Crystal & Symmetry & Case & measured & Theory & Calculated band gap [eV] \\
\hline
BaB2O4 & R3c & +1% uniaxial strain along [0001] & unstrained BaB2O4 (β, R3c): band gap = 6.2 eV (single crystal, 298 K, direct) & rev-vdW-DF2 & 4.86 \\